crystal  system  functional  remark  result
regular C-C bond with added F near the interface of SiO2 on the polar faces of 4H-SiC (model 4)  1.1 Å into the 4H-SiC from interface 1, the Si face, (0001), of 4H-SiC against SiO2  TASK  one site in one model; a metastable level in HSE06; the passivant doesn't stay bonded at the defect; the defect moves or rebonds away from this site; the same calculation in HSE06 missed its lab check  Fermi level above the 4H-SiC VBM at which charge states +1 and 0 have equal formation energy 1.27 eV
amorphous Ga-Zn mixed oxide with a molar Ga-to-Zn ratio of 2:1  O atom (bonded to 1 Ga and 2 Zn; 3.89 Å from the defect) at an O vacancy with two H 3.4 and 5.8 Å away (charge +2; as one H on metal and a hydroxyl; the missing O was bonded to 2 Ga and 1 Zn; the metals nearest to the vacant site are Ga at 1.7 Å, Ga at 2.0 Å, Zn at 2.2 Å, Ga at 3.3 Å and Zn at 3.4 Å)  HSE06 on r2SCAN geometries  such values missed their lab check; a learned potential made the glass; includes a lasting rearrangement of the glass  ¹⁷O C_Q 5.62 MHz
etch reaction of Ge(GeH3)2(OH)-GeH3 with N(CH3)4⁺/OH⁻ (germanium cluster model, Ge-Ge bond breaking, aqueous)  3 further explicit waters, etchant at 1 mol/L, its parts already together, direct path with no adduct  ωB97M-V/SMD//B3LYP-D4  this method missed its lab check; no saddle was found, so a constrained structure stands in for it  free energy of activation for step 1 (Ge-Ge bond rupture with Ge-O bond formation) relative to the separate reactants at 25 °C 65.8 kJ/mol
O vacancy close to the GaN(0001)/Al2SiO5 interface  3.0 Å into the amorphous Al2SiO5 from interface 1, the Ga face, (0001), of GaN against Al2SiO5, total charge 0, reaction: the O vacancy + H2 → 2 H on its cations  r2SCAN  one path at one site in one model; may include a change elsewhere in the stack; not checked against measurements  forward barrier height 0.81 eV; reverse activation energy 1.35 eV; reaction energy (negative = exothermic) -0.55 eV
splitting of Ta(CH3)3Cl2* into Ta(CH3)2Cl2* and CH3* on the silicon-terminated (10-12) face of TaSi2 already carrying 7.9 adsorbed chlorine atoms per square nanometer  1.53 nm² cell  rev-vdW-DF2  the surface itself rearranges; counts from the reactant's rearranged layer; the top may be too high, as its layer is in a higher form than the reactant's; may include a further rebuilding of the surface; DFT didn't follow the whole path  length of the breaking Ta-C bond in the transition state 2.29 Å; absolute value of the transition-state imaginary frequency, frozen slab 28 cm⁻¹; q_Bader(ads) at the TS 0.19 e; zero-point energy contribution to the forward activation barrier 0.01 eV
amorphous phase of In-Ga-Zn-O with 3:1:1 cation stoichiometry  Zn atom (bonded to 4 O; 3.79 Å from the defect) at an O vacancy with one H 2.2 Å away (charge -1; as H on metal; the missing O was bonded to 2 In and 1 Zn; the metals nearest to the vacant site are In at 1.6 Å, Zn at 1.7 Å, In at 2.4 Å, Ga at 3.3 Å and In at 3.5 Å)  HSE06 on r2SCAN geometries  such values missed their lab check; a learned potential made the glass; it may ionize in a larger cell; metals trap two of the electrons, and in HSE06 such forms are almost never as stable as charge +1  zinc-67 quadrupolar coupling C_Q 20.5 MHz
elementary step SiHCl3* → SiCl3* + H* on the F-precovered (10.1 per nm²) Si-terminated RhSi(011) surface of MnP type, axes b < a < c  1.58 nm² cell  RPBE//rev-vdW-DF2  the layer has a lower arrangement that the search missed; the surface itself rearranges; counts from the reactant's rearranged layer; the top may be too high, as its layer is in a higher form than the reactant's; may include a further rebuilding of the surface; it binds differently on the clean surface  change in apparent activation energy relative to the clean surface, both measured from the gas phase 1.44 eV
reaction cyclo[CCCHCHCH]* → CCHCHCHC* on Mo(110) precovered with 10.7 O per nm²  1.12 nm² cell  RPBE//rev-vdW-DF2  the layer rearranges into a higher form than its reference, and a lower one may exist; the layer has a lower arrangement that the search missed  reverse activation barrier from the adsorbed product 0.63 eV